Within mBEEF, As substituting for Ti (11-fold site) in Ti (P6/mmm) (1 in 36) (remark: doubtful: it includes the strain energy of another functional's geometry) is found to have a substitution energy of -1.38 eV. Within PBEsol, F incorporated on the O sublattice (site 5 of 6) in monoclinic MgZnSnO4 (Cm) (sublattice concentration 1/16) is found to have a substitution energy of -0.09 eV. Within r2SCAN, Pb incorporated on the Al sublattice (14-fold site) in tetragonal Fe4Al3Si (P4/mmm) (sublattice concentration 1/12) (remark: doubtful: it includes the strain energy of another functional's geometry) is found to have a substitution energy of 3.62 eV. Na incorporated on the Ta sublattice in M-type GdTaO4 (sublattice concentration 1/4) was studied in r2SCAN (remark: doubtful: the cell isn't fully relaxed), where its substitution energy equals 12.99 eV. Se incorporated on the Te sublattice in tetragonal PdTeI (P42/mmc) (sublattice concentration 1/8) was studied in HSE06 (remark: doubtful: the cells may differ in a second way, such as a distortion that only some of them made, so their differences needn't come from the stated change), where its substitution energy equals 0.06 eV. Within PET-OMat-S (machine-learned potential), Si incorporated on the P sublattice (next to 4 Al) in trigonal In3Al3P2As4 (P3m1) (sublattice concentration 1/6) is found to have a substitution energy of 1.76 eV. Bi incorporated on the Hg sublattice in rhombohedral CdHg3Se3Te (R3m) (sublattice concentration 1/12) was studied in rev-vdW-DF2 (remark: doubtful: it includes the strain energy of another functional's geometry), where its substitution energy equals 0.47 eV. Within PBEsol, W incorporated on the Cr sublattice in tetragonal CrMnRh4Al2 (P4/mmm) (sublattice concentration 1/4) is found to have a substitution energy of 0.25 eV. As substituting for Si in YSi2 (P6/mmm) (1 in 24) was studied in PET-MAD-S 1.6 (machine-learned potential), where its substitution energy equals 0.02 eV. Within HSE06, Pd incorporated on the Ag sublattice (next to 4 Ag, 5 Co and 3 Cu) in monoclinic Co2Ag2Cu3 (Cm) (sublattice concentration 1/10) (remark: doubtful: it includes the strain energy of another functional's geometry) is found to have a substitution energy of -1.26 eV. Within LDA, Au incorporated on the Cu sublattice in tetragonal NiCu2Al3 (P4/mmm) (sublattice concentration 1/8) (remark: doubtful: it includes the strain energy of another functional's geometry) is found to have a substitution energy of -0.07 eV. Within WC, Fe incorporated on the Si sublattice in 3C-SiC (F-43m) (sublattice concentration 1/27) (remark: doubtful: it includes the strain energy of another functional's geometry) is found to have a substitution energy of 3.40 eV. Pt incorporated on the Pd sublattice (site 1 of 4) in tetragonal Ca2Pd9Bi (P4/mmm) (sublattice concentration 1/18) was studied in r2SCAN, where its substitution energy equals 0.23 eV. Within r2SCAN-L, Ga substituting for Bi in rhombohedral BiAlO3 (R3c) (1 in 8) (remark: doubtful: it includes the strain energy of another functional's geometry) is found to have a substitution energy of 0.30 eV. Se substituting for Te (7-fold site) in CuAu2Te4 (C2/m) (1 in 16) was studied in optB88-vdW (remark: doubtful: it includes the strain energy of another functional's geometry), where its substitution energy equals 0.01 eV. Within HSE06, La incorporated on the Ac sublattice in monoclinic K2AcBiSe4 (P2/m) (sublattice concentration 1/4) is found to have a substitution energy of -0.09 eV. Within mBEEF, In incorporated on the Cr sublattice in orthorhombic Fr2CrSe2 (Ibam) (sublattice concentration 1/6) (remark: doubtful: it includes the strain energy of another functional's geometry) is found to have a substitution energy of -0.24 eV. Within r2SCAN, Si incorporated on the As sublattice in monoclinic CsZnAs (C2/m) (sublattice concentration 1/12) is found to have a substitution energy of 2.17 eV. Nb incorporated on the Ta sublattice in cubic Tl3TaS4 (I-43m) (sublattice concentration 1/4) was studied in BEEF-vdW, where its substitution energy equals 0.15 eV. Li incorporated on the Mg sublattice in hexagonal Mg2Ga (P63/mmc) (sublattice concentration 1/36) was studied in MACE-MPA-0 (machine-learned potential), where its substitution energy equals -0.26 eV. Within optB86b-vdW, Ru incorporated on the Os sublattice in alpha-OsP4 (sublattice concentration 1/6) (remark: doubtful: it includes the strain energy of another functional's geometry) is found to have a substitution energy of -0.35 eV. Within r2SCAN+rVV10+SOC, La incorporated on the Ca sublattice in hexagonal CaRh3Sn2 (P6mm) (sublattice concentration 1/6) is found to have a substitution energy of -1.17 eV. Within r2SCAN+SOC, B substituting for P (next to 2 Sc and 4 Zr) in ScZrP2 (P4/mmm) (1 in 16) is found to have a substitution energy of 1.98 eV. Au incorporated on the Ru sublattice in tetragonal Ru2Al3 (I4/mmm) (sublattice concentration 1/18) was studied in GAM (remark: doubtful: it includes the strain energy of another functional's geometry), where its substitution energy equals 1.15 eV.